According to DFT-HSE06, Lu4Te3S3O (C2) (remark: doubtful: it includes the strain energy of another functional's geometry) has a mixing energy relative to Lu4Te3S4 and Lu4Te3O4 in the C2/m structure of 69.36 meV/atom.
At the B1WC level, Lu4Te3S2O2 (C2) (remark: doubtful: it includes the strain energy of another functional's geometry) shows a mixing energy relative to Lu4Te3S4 and Lu4Te3O4 in the C2/m structure of 119.6 meV/atom.